Simulation summary

| Compound | Symmetry | System | Functional | Remark | Result |
|---|---|---|---|---|---|
| Pd6/W(110) | - | lowest form found, unreacted with the surface | DFT-PBEsol | the same calculation in r2SCAN+rVV10 missed its lab check | binding energy per atom against isolated adatoms (positive if bound) 0.15 eV; energy to detach one atom as an isolated adatom 0.18 eV; energy per atom relative to the bulk metal -0.73 eV; binding energy per atom against free atoms (positive if bound) 5.17 eV; energy to split into adsorbed clusters of 4 and 2 atoms 0.28 eV; energy to split into adsorbed clusters of 3 and 3 atoms 0.28 eV |
| clean Al(111) | - | Br atom (bonded to Al of the surface) of reacted HBr (split into Br (on Al) and H (on Al)), coverage 0.91 per nm² | PBEsol ΔSCF on r2SCAN+rVV10 geometries | not checked against measurements; other products may be lower | core-level Br 3d5/2 binding-energy shift (relative to Br bonded to H in gaseous HBr, after adding the adsorbate-free surface's work function) -4.77 eV |
| trigonal V2N | P-31m, #162 | cobalt atom occupying a nitrogen lattice site, the lowest of the inequivalent sites | RPBE on r2SCAN geometries | not checked against measurements | solution energy (against bulk Co and N2) 4.67 eV |
| monoclinic (P21/c) Hf0.5Zr0.5O2 with Ti on 25% of the cation sites | - | stress-free, one quasi-random Hf12Zr12Ti8O64 cell | r2SCAN+rVV10 | - | mean Bader charge of Ti 2.35 e; mean Bader charge of Hf 2.72 e; mean Bader charge of Zr 2.68 e; mean Bader charge of O -1.31 e |